Calculated properties

r²SCAN predicts that grain-boundary diffusion of Cu along the (10-12)[1-210] symmetric tilt boundary of hcp Ru (remark: this method missed its lab check; may depend on the cell's width) has a diffusion barrier of the Cu interstitial or interstitialcy along [10-1-1] of 1.95 eV.